r²SCAN+U+rVV10 predicts that monoclinic ferrous nitrate (Fe(NO3)2) (space group No. 14) has a bulk modulus of 39 GPa.
r²SCAN+rVV10 gives Th3HfO8 (space group Pm-3m) a bulk modulus of 216 GPa.